Within r2SCAN+rVV10, the band of the O-H stretch of OH bonded to three In (one mode per cell) at the reacting site after the step O-H* + MoO2Cl2 → O-MoO2Cl* + HCl on hydroxylated bixbyite In2O3(111) surface with 3.4 bridging OH/nm² (cell covering 1.8 square nanometres) (remark: such values missed their lab check in r2SCAN+rVV10; the product may have lower forms) is found to have a harmonic frequency of 3788 cm^-1, an anharmonic frequency (Morse estimate) of 3601 cm^-1 and a harmonic band position after H → D exchange of 2758 cm^-1.
Within RPBE//rev-vdW-DF2, CHCCHC adsorbed on Ni(111) (remark: the same calculation in rev-vdW-DF2 missed its lab check) is found to have a formation energy ΔE_f with respect to gaseous CH4 and H2 of 6.37 eV.
A Gd substitutional on Mg in magnesium oxide (MgO) (1×10²⁰ cm⁻³ of defects in the +1 charge state, neglecting phonon-carrier scattering) was studied in PBEsol (partly with r2SCAN force constants) + T-matrix and Boltzmann transport (remark: the same calculation in r2SCAN missed its lab check on dopants that give free carriers), where its mean phonon-defect scattering rate at 2 THz (mass perturbation only) equals 6.3 ns⁻¹, its mean phonon-defect scattering rate at 3 THz (mass perturbation only) equals 180 ns⁻¹, its mean phonon-defect scattering rate at 4 THz (mass perturbation only) equals 290 ns⁻¹, its mean phonon-defect scattering rate at 6 THz (mass perturbation only) equals 50 ns⁻¹, its mean phonon-defect scattering rate at 8 THz (mass perturbation only) equals 25 ns⁻¹ and its mean phonon-defect scattering rate at 12 THz (mass perturbation only) equals 20 ns⁻¹.
Within RPBE//r2SCAN+rVV10, the reaction H2S(g) → S(surface) + H2(g) on initially bare RuAl(110), after adsorbing 8.0 S per nm² (1.00 nm² cell) (remark: r2SCAN+rVV10 missed its lab check; r2SCAN+rVV10's magnetism here may be an artefact) is found to have a ΔE_r averaged over coverage from 0 to this value of -1.41 eV.
the reaction O2* → 2 O* on Ru(0001) precovered with 2.0 tmm per nm² (1.02 nm² cell, tmm: trimethylenemethane) was studied in RPBE//rev-vdW-DF2 (remark: an adsorbed state may be short-lived; it may split as it lands; no saddle, as the path falls straight to the products; the top lies below the separated reactants or products), where its forward barrier on the proposed reaction coordinate, measured from the adsorbed reactant equals -0.06 eV.
a 3-atom Ir cluster on TiN(111), with a full layer of O in the places of the next N, and H on one O in three (unreacted with the surface) was studied in r2SCAN+rVV10 (remark: this method missed its lab check; rests on an intact structure that is metastable against reacting with the surface; an idealized termination), where its energy of the heaped or upright form less the flat-lying form equals -0.89 eV.
Within binary-encounter-Bethe (BEB) theory on Hartree-Fock orbitals with an ωB97M-V threshold, gaseous GaH(AsH3) (name: (arsine)hydridogallium) (remark: not checked against measurements) is found to have an ionization rate constant K_iz for Maxwellian electrons at T_e = 2 eV of 8.4e-16 m³/s, an ionization rate constant K_iz for Maxwellian electrons at T_e = 3 eV of 4.7e-15 m³/s, an ionization rate constant K_iz for Maxwellian electrons at T_e = 5 eV of 2.2e-14 m³/s and an ionization rate constant K_iz for Maxwellian electrons at T_e = 10 eV of 8.8e-14 m³/s.
Nb on Hf's site next to a vacancy of O in monoclinic HfO2 (P21/c) (on the O site with 3 Hf neighbours at a mean 2.08 Å, net spin 1 μB at charge +2 and 0 μB at charge +1) was studied in HSE06 (remark: a lower electronic state was found; the host also self-traps holes; such values missed their lab check), where its emission bandwidth at 0 K for hole capture by a center of charge +1 equals 0.47 eV.